Formula	Space group	Case	Method	Remark	Enthalpy with the Pm-3m phase taken as zero [meV per atom]
tellurium (Te)	P3_221, trigonal	at 4 GPa	GGA-PBEsol	doubtful	-14.20
silicon (Si)	R-3m, rhombohedral	at 10 GPa	LDA	doubtful: it includes the strain energy of another functional's geometry	10.00
cubic lead hafnate	Pm-3m, cubic	at 4 GPa, started as Pmmm	GGA-PBEsol	-	0.00
cubic strontium zirconate	Pm-3m, cubic	at 5 GPa, started as Pmmm	GGA-PBEsol	-	0.00
cubic barium zirconate	-	at 8 GPa, started as P4mm	rigid-ion Morse (force field)	-	0.00
rhombohedral LaAlO3	R-3c	at 9 GPa	SevenNet-l3i5 (machine-learned potential)	-	-3.44
YAlS3	R-3c, rhombohedral	at 2.5 GPa	LDA	doubtful: it includes the strain energy of another functional's geometry	-343.9
NaTaO3	P4/mbm	at 8 GPa	r2SCAN+rVV10	doubtful: it includes the strain energy of another functional's geometry	-47.69